Simulation summary

Q: What does GGA-PBE give for In substituting for Sn in TiSnO4 (I-4m2) (1 in 5)?
A: The lattice constant a is 3.897 Å, the lattice constant c is 10.44 Å, the mean distance from the doped site to its 6 nearest neighbours is 2.173 Å and the change in volume per atom is 1.077 %.

Task: estimate the GGA-PBE result for Pb2ZrSnO6 (P4mm).
Answer: lattice constant a 4.172 Å, lattice constant c 8.392 Å, density 8.187 g/cm³, mean distance to the nearest neighbour 2.164 Å and mean distance from Sn to its 6 nearest neighbours 2.093 Å

Task: estimate the GGA-PBEsol result for AlAsIn3P2Sb (Pm, #6).
Answer: volume 26.9 Å³/atom

Q: What does SevenNet-0 (machine-learned potential) give for Ta2NbC3 (I4/mmm)?
A: The elastic constant C44 is 91.99 GPa.

Q: What does GGA-PBE give for a (11-20) slab of eta-Hf3N2 (R-3m, #166) (8.0 Å thin film)?
A: The surface energy is 2.41 J/m2.

Task: estimate the LDA result for CHfW (P3m1, #156).
Answer: density of states within about 0.2 eV of the Fermi level 0.376 states/eV per atom and mean Fermi velocity 2.183 10⁵ m/s

Q: What does GGA-PBEsol give for Nb substituting for Zr (site 1 of 3) in Zr5TiN6 (Pmmm) (1 in 10)?
A: The substitution energy is 1.39 eV.

Q: What does GGA-PBE give for the (110) surface of fcc Ca (Fm-3m) (7.8 Å film)?
A: The mean distance to the nearest neighbour is 3.789 Å, the distance between the film's outermost nuclei is 5.705 Å and the shortest distance between two atoms is 3.789 Å.

Task: estimate the GGA-PBE result for a neutral C vacancy in Zn5C2Te (P31m) (under -2% of biaxial strain in the (0001) plane (on the ordered crystal's own axes), 24-atom cell, from the pure elements).
Answer: defect formation energy -0.08 eV

Task: estimate the GGA-PBE result for a neutral nitrogen monovacancy (next to 1 Si and 2 Ti) in N2OSiTi (P1, #1) (calculated in a cell of 30 atoms).
Answer: net spin moment of the cell 1 μB and largest spin moment on one atom 0.557 μB

Task: estimate the GGA-PBE result for a (0001) slab of CrSi2-type tantalum digermanide (4.5 Å thin film).
Answer: density of states within about 0.2 eV of the Fermi level 0.543 states/eV per atom

Q: What does HSE06 give for AsIn2P (P-4m2, #115)?
A: The theoretical widest gap near the Fermi level is 1.031 eV and the theoretical gap between filled and empty levels is 1.031 eV.

Q: What does GGA-PBEsol give for a (111) slab of L12 Fe3Ni (4.0 Å thin film)?
A: The surface energy is 2.53 J/m2.

Q: What does GGA-PBE give for the (11-20) surface of PdNiSi4 (R-3m) (7.9 Å film)?
A: The density of states within about 0.2 eV of the Fermi level is 0.277 states/eV per atom.

Q: What does WC give for a (001) film of GeO4Sn (~8 Å thick ({101} of the parent tetragonal lattice))?
A: The ionization energy is 7.25 eV.

Task: estimate the GGA-PBE result for a (010) slab of C3MoSi2 (Imm2, #44) (9.7 Å thin film).
Answer: surface energy 1.51 J/m2